Calculations on Br-substituted 2H-MoS2 (P63/mmc, 6.25% of the S sublattice, 2.3×10²¹ dopants/cm³) (neutral dopants periodically arranged in the layered bulk, cell fixed to the undoped r2SCAN+rVV10 one, spin-orbit interaction omitted) with HSE06 on r2SCAN+rVV10 geometries (remark: not checked against measurements) yield an EF − EC (undoped host with the same number of electrons in jellium) of 0.184 eV.
Calculations on the gas-phase dissociative ionization e⁻ + SiFCl2I → SiFClI⁺ + Cl + 2 e⁻ with B2GP-PLYP-D3(BJ)//ωB97X-D3(BJ) (remark: not checked against measurements) yield a thermochemical reaction threshold ΔE(0 K) of 12.37 eV.
With optB88-vdW//rev-vdW-DF2, we obtain for the reaction Al(C2H5)2Br* → Al(C2H5)2* + Br* on Al-terminated Al3Ti(110) (remark: the same calculation in rev-vdW-DF2 missed its lab check; only an estimate, as no saddle converged; a reactant or product has no intact minimum) a transition-state energy relative to the gas-phase reactant of -1.38 eV.
With rev-vdW-DF2, we obtain for the reaction CH3C(CH2)CH2* → tmm* + H* on Mo/N-terminated β-Mo2N(001) (tmm: trimethylenemethane) a length of the breaking C-H bond in the transition state of 1.56 Å, an absolute value of the transition-state imaginary frequency, frozen slab of 905 cm⁻¹, a total net Bader charge of the adsorbed species in the TS geometry of -0.90 e and a change in forward activation energy on including zero-point energy of -0.17 eV.
Calculations on the etch step *Al + *OH + HF(g) + NH3(g) → *Al-F + H2O(g) + NH3(g) (HF turning OH into H2O, with NH3 as the proton's relay) on amorphous Al2O3 with 7.2 OH per nm² (1.11 nm² cell) with r2SCAN+rVV10 (remark: one patch of a glass that a learned potential made; the surface is metastable, as it has a lower form) yield a ZPE correction to Ea (from the adsorbed state) of -0.02 eV, a ZPE correction to ETS (referenced to separated reactants) of 0.17 eV, a zero-point contribution to E_coads of both molecules before reaction of 0.19 eV and a ZPE correction to the reaction energy (separated reactants → separated products) of 0.02 eV.
Calculations on diffusion of subsurface N toward the Rh(111) surface (5.3 nitrogen adatoms per square nanometer (3 per cell), all left on the surface but the most weakly bound, which reaches its best buried site no deeper than 2.15 Å from its best site 2.15 to 4.3 Å down) with BEEF-vdW on rescaled rev-vdW-DF2 geometries (remark: not checked against measurements) yield an overall energy barrier without zero-point correction of 1.41 eV.
Calculations on the gas-phase abstraction Ti(CH3)Cl3 + H → Ti(CH3)Cl2 + HCl with transition-state theory with Eckart tunneling on r2SCAN-D4//ωB97X-D3(BJ) (remark: not checked against measurements; a far lower saddle may exist) yield a log10 of the high-pressure-limit rate constant (cm³ molecule⁻¹ s⁻¹) at 100 °C of -9.6, a log10 of the high-pressure-limit rate constant (cm³ molecule⁻¹ s⁻¹) at 200 °C of -9.7, a log10 of the high-pressure-limit rate constant (cm³ molecule⁻¹ s⁻¹) at 300 °C of -9.8 and a log10 of the high-pressure-limit rate constant (cm³ molecule⁻¹ s⁻¹) at 400 °C of -9.8.
Calculations on a nearest-neighbor Mg_Si–H_i pair in α-quartz SiO2 [No. 154] (total magnetization (μB): 1 for q = 0, 0 for q = -1) with HSE06 (remark: one vibration describes it poorly; such values missed their lab check) yield a S (q = 0, from the q = -1 geometry) of 32, an effective phonon energy at charge 0, 0/-1 configuration coordinate of 24 meV, a S (q = -1, from the q = 0 geometry) of 54, an effective phonon energy at charge -1, 0/-1 configuration coordinate of 24 meV, a free-to-bound emission linewidth at 0 K (electron capture in charge state 0) of 0.62 eV and an emission bandwidth at 0 K for hole capture by a center of charge -1 of 0.50 eV.